- reaction AlH(acac)* → AlH* + acac* on Al-terminated θ-CuAl2(001), acac: acetylacetonate: rev-vdW-DF2 Al-O distance in the transition state (breaking bond) 2.79 Å, magnitude of the transition state's imaginary frequency (rigid slab) 46 cm-1, zero-point correction to the forward barrier -0.06 eV